{"compound": "the reaction CH3C(CH2)OH* + O* → CH3C(CH)OH* + OH* on Ru(0001)", "method": "harmonic transition-state theory on optB88-vdW//rev-vdW-DF2", "remark": "the same calculation in rev-vdW-DF2 missed its lab check on barriers", "log₁₀(k1/s⁻¹), forward step, per site with θ = 1 for each adsorbed reactant, T = 200 °C": -0.6, "log₁₀(k1/s⁻¹), forward step, per site with θ = 1 for each adsorbed reactant, T = 300 °C": 1.8, "log₁₀(k1/s⁻¹), forward step, per site with θ = 1 for each adsorbed reactant, T = 400 °C": 3.6, "log10 of the backward rate constant in site⁻¹ s⁻¹ at 300 °C and unit coverages": 4.2}
{"compound": "the reaction Al(acac)(CH3)* → Al(acac)* + CH3* on Mo(321)", "system": "acac: acetylacetonate", "method": "harmonic transition-state theory on optB88-vdW//rev-vdW-DF2", "remark": "the same calculation in rev-vdW-DF2 missed its lab check on barriers", "log10(kf/s⁻¹) at 200 °C": 9.8, "log10(kf/s⁻¹) at 300 °C": 10.3, "log10(kf/s⁻¹) at 400 °C": 10.6, "log10 of the backward rate constant in site⁻¹ s⁻¹ at 300 °C and unit coverages": 5.4}